DFT results

cubic boron arsenide (F-43m), at 12 GPa / LDA / average electron effective mass 0.29 m0
LiNbO2 (P63/mmc), -0.75% biaxial strain in the (0001) plane / PBEsol / lowest zone-center optical phonon frequency (negative if imaginary) 72.24 cm⁻¹ / isotropic average of the lattice thermal conductivity tensor at 300 K 26.47 W/m-K / in-plane (⊥ c) lattice thermal conductivity at 300 K 36.99 W/m-K / κ<sub>ph</sub> ∥ c at 300 K 5.416 W/m-K / direction-averaged lattice contribution to the thermal conductivity at 300 K with every element isotopically pure 26.95 W/m-K
Al (Fm-3m) / PBE (remark: doubtful) / DOS near E<sub>F</sub> (about ±0.4 eV) 0.375 states/eV per atom / shear modulus (VRH average) 27.05 GPa / polycrystalline Young's modulus (Hill) 72.62 GPa / second-order elastic constant C<sub>11</sub> 99.75 GPa / second-order elastic constant C<sub>12</sub> 65.09 GPa / Voigt-Reuss-Hill Poisson ratio ν<sub>VRH</sub> 0.342 [experimental value: shear modulus = 26.2 GPa (high purity, annealed), Young's modulus = 70 GPa (bulk), C11 = 107 GPa (single crystal, 300 K), C12 = 61 GPa (single crystal, 300 K), Poisson's ratio = 0.33 (>99.5% pure)]
ordered KBr<sub>0.25</sub>Cl<sub>0.75</sub> (Pm-3m) / PET-OMAD-S (machine-learned potential) / shear modulus (VRH average) 9.26 GPa / polycrystalline Young's modulus (Hill) 23.58 GPa / ω<sub>max</sub>(Γ) of the simulation cell 150.5 cm⁻¹ / mixing energy relative to KCl and KBr in the Fm-3m structure 6.968 meV per atom / Voigt-Reuss-Hill Poisson ratio ν<sub>VRH</sub> 0.273 / polycrystalline longitudinal sound velocity 3.635 km s⁻¹
SnNaSi (P4/nmm) / PET-MAD-S 1.6 (machine-learned potential) (remark: without LO-TO splitting) / highest-frequency Γ mode without LO–TO splitting 264 cm⁻¹
ordered Sc<sub>0.5</sub>In<sub>0.25</sub>Al<sub>0.25</sub>N (R3m) / LDA / average electron effective mass 0.42 m0
cubic mercury(II) fluoride, -0.8% uniaxial strain along [111] / HSE06@PBE / theoretical E<sub>g</sub> (direct) 2.935 eV
cesium hexachloroplumbate(IV) (Cs<sub>2</sub>PbCl<sub>6</sub>) (Fm-3m), +2.4% biaxial strain in the (001) plane, other dimensions held / PBEsol / theoretical E<sub>g</sub> (direct) 1.402 eV